| compound | system | functional | remark | base-10 logarithm of the unimolecular rate constant from the adsorbed state in s⁻¹ at 250 °C |
|---|---|---|---|---|
| amorphous SiO₂ surface with an OH density of 4.1 nm⁻² | reaction O-H* + Mo(cht)(CO)3 → O-Mo(CO)3(cht·H)* (Mo(cht)(CO)3 = tricarbonyl(cycloheptatriene)molybdenum) at a full inhibitor layer of bis(dimethylamino)dimethylsilane (bound by SiMe2(NMe2)2 + H* → SiC4H12N* + C2H7N; 2.1 per nm²), supercell area 1.45 nm², p_gas = 10 Pa | transition-state theory on ωB97M-V//r²SCAN+rVV10 | not checked against measurements; one patch of a glass that a learned potential made; the slab has a lower form; with estimated vibrations | -4.4 |